Task: estimate the DFT-r2SCAN result for the (101) surface of tetragonal Zr2Fe (8.3 Å thick film).
Answer: DOS within ~0.2 eV of EF 1.127 states/eV per atom

Task: estimate the DFT (LDA) result for Zr2CN (P4/mmm, #123).
Answer: DOS within ~0.2 eV of EF 0.249 states/eV per atom and average band velocity magnitude at EF 8.090 10⁵ m/s

Task: estimate the WC result for B20 nickel monosilicide.
Answer: DOS within ~0.2 eV of EF 0.328 states/eV per atom

Task: estimate the DFT-PBE result for the (100) surface of WGe2 (I4/mmm) (14.9 Å film).
Answer: DOS within ~0.2 eV of EF 0.474 states/eV per atom

Task: estimate the DFT-PBEsol result for Zr3MoC4 (C2/m, #12).
Answer: DOS within ~0.2 eV of EF 0.347 states/eV per atom

Q: What does DFT-PBEsol give for a (11-20) thin film of AlAs (aluminium arsenide) (ca. 9 Å thick, outermost arsenic exchanged for nitrogen)?
A: The DOS within ~0.2 eV of EF is 0.506 states/eV per atom.

Q: What does DFT-PBEsol give for the (001) surface of AuSn2 (Pbca, #61) (17.7 Å thick film)?
A: The DOS within ~0.2 eV of EF is 0.474 states/eV per atom.

Task: estimate the optB88-vdW result for the (10-10) surface of PdTe2 (P-3m1) (10.5 Å film).
Answer: DOS within ~0.2 eV of EF 0.304 states/eV per atom

Q: What does PBE+rVV10L give for TiSi2-type titanium digermanide?
A: The DOS within ~0.2 eV of EF is 0.356 states/eV per atom.

Task: estimate the DFT-PBEsol result for GeSi4C (Imm2, #44).
Answer: DOS within ~0.2 eV of EF 0.053 states/eV per atom

Task: estimate the r2SCAN+rVV10 result for the (10-10) surface of δ′-niobium mononitride (P63/mmc, #194) (7.7 Å thick film).
Answer: DOS within ~0.2 eV of EF 0.430 states/eV per atom

Task: estimate the DFT-r2SCAN result for the (0001) surface of Cu3Sn (P63/mmc, #194) (6.4 Å thick film) (remark: doubtful).
Answer: DOS within ~0.2 eV of EF 0.386 states/eV per atom

Q: What does DFT-PBE give for IrPt (C2/m, #12)?
A: The DOS within ~0.2 eV of EF is 1.306 states/eV per atom and the average band velocity magnitude at EF is 3.838 10⁵ m/s.

Task: estimate the DFT-PBEsol result for a (110) thin film of MnCoPtNi (ca. 8 Å thick, in the ordered crystal's own setting, outermost Mn sites occupied by Fe).
Answer: DOS within ~0.2 eV of EF 1.028 states/eV per atom, DOS spin polarization near EF -44.04 % and maximum atom-resolved spin moment 3.074 μB

Q: What does DFT-PBE give for the (010) surface of PtNiGe2 (P21/c) (11.9 Å film)?
A: The DOS within ~0.2 eV of EF is 0.352 states/eV per atom.

Q: What does optB88-vdW give for TiPtSi2 (Pmn21)?
A: The DOS within ~0.2 eV of EF is 0.430 states/eV per atom.

Task: estimate the DFT-r2SCAN result for the (100) surface of YB4 (yttrium tetraboride) (P4/mbm, #127) (10.5 Å thick film).
Answer: DOS within ~0.2 eV of EF 0.219 states/eV per atom

Q: What does DFT-PBEsol give for a (0001) thin film of Ti (titanium) (ca. 14 Å thick, outermost titanium exchanged for silver)?
A: The DOS within ~0.2 eV of EF is 1.010 states/eV per atom.

Q: What does r2SCAN+SOC give for Ta2WRu (P4/mmm, #123)?
A: The DOS within ~0.2 eV of EF is 0.327 states/eV per atom and the average band velocity magnitude at EF is 3.985 10⁵ m/s.

Task: estimate the DFT-PBEsol result for the (100) surface of WMo3 (C2/m) (8.9 Å film) (remark: doubtful).
Answer: DOS within ~0.2 eV of EF 0.876 states/eV per atom

Task: estimate the PW91 result for the (010) surface of HfZrSi2 (P21/m) (7.6 Å film).
Answer: DOS within ~0.2 eV of EF 0.468 states/eV per atom

Q: What does DFT-PBEsol give for the (010) surface of MnWSi2 (Amm2, #38) (4.5 Å thick film) (remark: doubtful)?
A: The DOS within ~0.2 eV of EF is 0.997 states/eV per atom.

Task: estimate the revPBE result for the (100) surface of TiWNi4 (C2/m, #12) (15.4 Å thick film).
Answer: DOS within ~0.2 eV of EF 0.831 states/eV per atom

Q: What does DFT-r2SCAN give for the (10-10) surface of RuNiSi (P-62m) (17.3 Å film)?
A: The DOS within ~0.2 eV of EF is 0.967 states/eV per atom.